Simulation summary

compound; system; method; remark; result
otherwise H-covered Si(001)-2×1 with rebonded SB steps; reaction B(CH3)3(g) → B(CH3)2* + CH3* (dissociative adsorption) at two neighbouring rebonded atoms at a step's foot (bare Si and bare Si), 4.73 nm² cell; r²SCAN+rVV10; -; "d(B-Si) of the new bond, product 2.03 angstrom; d(C-Si) of the new bond, product 1.89 angstrom"
clean (2×1)-reconstructed Si0.5Ge0.5(001) under −2.0% epitaxial strain, matched to Si; "reaction BH3(g) → BH2* + H* (dissociative adsorption; BH2 goes to the Si atom and H to the Ge atom) at the two atoms of one dimer (bare Si and bare Ge), 2.36 nm² surface cell"; r²SCAN+rVV10; one random arrangement of the alloy; "d(B-Si) of the new bond, product 1.94 angstrom; d(H-Ge) of the new bond, product 1.54 angstrom"
otherwise H-passivated 4H-SiC(000-1) surface with bilayer-high steps; reaction B(CH3)3(g) → B(CH3)2* + CH3* (dissociative adsorption) at two neighbouring atoms of a step's edge (bare Si and bare Si), 2.62 nm² surface cell; r²SCAN+rVV10; -; "d(B-Si) of the new bond, product 2.05 angstrom; d(C-Si) of the new bond, product 1.89 angstrom"